{"formula": "Ba2F6Mn", "sg": "I4/mmm", "xc": "r2SCAN+U", "magnetic moment [μ_B/atom]": 0.00}
{"formula": "BaIn2Rh3", "sg": "P6/mmm", "xc": "r2SCAN meta-GGA", "calculated band gap [eV]": 0.00}
{"formula": "Zr3Ni3Sb4", "sg": "I-43d", "xc": "DFT (PBE)", "density [g/cm3]": 8.16, "energy above the lowest-energy combination of other phases [meV per atom]": -68, "atomization energy per atom [eV atom⁻¹]": 5.02}
{"formula": "FeZrCl6", "sg": "P-31c", "xc": "r2SCAN+U+rVV10", "remark": "the magnetic order is undecided", "maximum magnetic moment on an individual atom [Bohr magnetons]": 3.61, "spontaneous magnetization [T]": 0.00, "magnetic energy difference ΔE = E_other − E_FM (lowest-energy other order) [meV per magnetic atom]": 0.0}